DFT results

With DFT-r2SCAN, we obtain for InN4ScY2 in #65 a calculated smallest direct gap of 1.281 eV.